Calculated properties

When PbZnSSe (P4/mmm) (at 6 GPa) is calculated with DFT-PBE, the DOS within ~0.2 eV of EF is 0.210 states/eV per atom and the mean Fermi speed is 7.621 10⁵ m/s.
We ran DFT-PBE on LuTaSe4 (P-4m2) (remark: doubtful) and found that its DOS within ~0.2 eV of EF is 0.146 states/eV per atom.
We ran PBE+D3(BJ) on alpha-LiAlO2 (+1% biaxial strain in the (0001) plane) and found that its wavenumber of the lowest-lying optical phonon at the Brillouin zone centre (negative if imaginary) is 252.9 1/cm.
We ran PET-OMat-S (machine-learned potential) on HfZrMo2N4 (P-6m2) and found that its average volume per atom is 11 Å^3/atom.
When ZrScAuGa (F-43m) is calculated with DFT-PBEsol, the crystallographic density Dx is 8.842 g/cm^3, the mean nearest-neighbour distance is 2.907 Å, the unit-cell parameter a is 6.714 Å and the average Zr-site bond length (8 nearest neighbors) is 2.907 Å.
When tetragonal PbTiO3 (P4mm) (-1.5% uniaxial strain along [110]) is calculated with GLLB-SC, the calculated energy band gap is 3.4 eV.
When ZrTiO4 (Pmn2_1) (+2% biaxial strain in the (001) plane) is calculated with DFT-PBE, the electron effective mass is 0.96 m₀.
Experiment gives SnO2 (P42/mnm) a refractive index of 2 (mean index). Experiment gives SnO2 (rutile, P42/mnm) an electronic permittivity of 4 (directional average). We ran DFT-PBE on SnO2 (P4_2/nmc) (remark: doubtful) and found that its wavenumber of the lowest-lying optical phonon at the Brillouin zone centre (negative if imaginary) is 35.24 1/cm, its mean electronic dielectric constant ε∞ is 6.117 and its static refractive index n(0) averaged over directions is 2.473.
When Cd2SeTe (P4/nmm) (started as Pmn21) is calculated with r2SCAN+rVV10, the DOS within ~0.2 eV of EF is 0.217 states/eV per atom and the relative energy vs. the P4/nmm polymorph is 0.12 meV atom⁻¹.
We ran DFT-PBEsol on B3 HfN and found that its DOS at the Fermi level is 0.320 states/eV per atom and its relative energy vs. the P63/mmc polymorph is 336.4 meV atom⁻¹.
We ran LDA (VWN) on SnGeS2 (Pmn21) (remark: doubtful) and found that its electron effective mass is 0.26 m₀.
When Ga2Al5P2As5 (R3m) (-3% uniaxial strain along [1-100]) is calculated with PET-MAD-S 1.6 (machine-learned potential), the average volume per atom is 22 Å^3/atom.
We ran DFT-PBE on GaBSb2 (C2/m) and found that its DOS within ~0.2 eV of EF is 0.413 states/eV per atom.
When Sc2InN3 (Immm) (at 2 GPa) is calculated with DFT-PBE, the maximum distance from Sc to its first-shell neighbors is 2.288 Å and the (V − V0)/V0 is -1.056 %.
We ran DFT-r2SCAN on SiGe (Pmm2) (+1.5% biaxial strain in the (001) plane) and found that its wavenumber of the lowest-lying optical phonon at the Brillouin zone centre (negative if imaginary) is 79.30 1/cm.
We ran MACE-MPA-0 (machine-learned potential) on Cu2InAlO4 (P2/m) (-0.8% biaxial strain in the (001) plane) and found that its energy difference ΔE with respect to the unstrained lattice is 1.252 meV atom⁻¹ and its direction-averaged in-plane stress σip (positive for tension) is -2.069 GPa.
When an atomically thin sheet of ZrTaSe4 is calculated with DFT-PBE, the DOS within ~0.2 eV of EF is 0.376 states/eV per atom.
We ran PET-OMAD-S (machine-learned potential) on Sn2CSi5 (Cmm2) and found that its heat of formation is 0.3 eV atom⁻¹.
We ran MACE-MPA-0 (machine-learned potential) on GaAlPSb (R3m) (-0.75% biaxial strain in the (0001) plane) and found that its energy difference ΔE with respect to the unstrained lattice is 1.093 meV atom⁻¹ and its direction-averaged in-plane stress σip (positive for tension) is -0.943 GPa.
We ran DFT-PBEsol on Ge3Si (P-4m2) and found that its average volume per atom is 22 Å^3/atom.
When Co2PdPtCu4 (P4mm) (+0.75% biaxial strain in the (001) plane) is calculated with DFT-PBE, the net magnetization is 0.5 μB per atom.
When V2W3C2N3 (Pm) (+3% biaxial strain in the (001) plane, other dimensions held) is calculated with DFT (LDA) (remark: doubtful), the energy difference ΔE with respect to the unstrained lattice is 50.36 meV atom⁻¹.
When VMoSSeTe2 (P3m1) is calculated with SCAN, the DOS within ~0.4 eV of EF is 0.200 states/eV per atom, the spin polarisation in the vicinity of the Fermi level is -19.43 % and the maximum atom-resolved spin moment is 1.019 μB.
When TaNb2VO10 (P-4) (-1.2% biaxial strain in the (001) plane) is calculated with DFT-PBEsol (remark: doubtful), the orientationally averaged effective hole mass (harmonic average) is 1.736 m₀.
When wurtzite AlN (P63mc) (+2.4% uniaxial strain along [11-20]) is calculated with WC, the energy difference ΔE with respect to the unstrained lattice is 5.680 meV atom⁻¹ and the tension-positive uniaxial stress is 7.098 GPa.
We ran DFT-PBEsol on Co2CuAl2 (R-3m) (-1.2% biaxial strain in the (0001) plane) and found that its DOS within ~0.2 eV of EF is 1.136 states/eV per atom, its spin polarisation in the vicinity of the Fermi level is -52.55 % and its maximum atom-resolved spin moment is 1.064 μB.
When Mo3Ru3Co (R3m) (+3% biaxial strain in the (0001) plane) is calculated with DFT-PBEsol, the DOS within ~0.2 eV of EF is 1.178 states/eV per atom, the spin polarisation in the vicinity of the Fermi level is -13.07 %, the maximum atom-resolved spin moment is 0.917 μB, the energy difference ΔE with respect to the unstrained lattice is 39.19 meV atom⁻¹ and the direction-averaged in-plane stress σip (positive for tension) is 13.96 GPa.
We ran MEAM (force field) on rock-salt TiN (+0.8% uniaxial strain along [001]) and found that its energy difference ΔE with respect to the unstrained lattice is 1.119 meV atom⁻¹ and its tension-positive uniaxial stress is 4.648 GPa.
We ran MACE-MPA-0 (machine-learned potential) on Rb2MgC2O6 (R-3m) (remark: without LO-TO splitting) and found that its maximum zone-center phonon frequency (no LO-TO splitting) is 1354 1/cm.
We ran DFT-PBEsol on AlBiFe2O6 (R3) (+0.75% uniaxial strain along [0001]) and found that its electron effective mass is 1.66 m₀.
We ran SevenNet-l3i5 (machine-learned potential) on FeSi (P6_3/mmc) (started as NiAs type) and found that its average volume per atom is 11 Å^3/atom.
When InSbSe3 (R3m) (+1.5% biaxial strain in the (0001) plane) is calculated with rVV10, the electron effective mass is 0.33 m₀.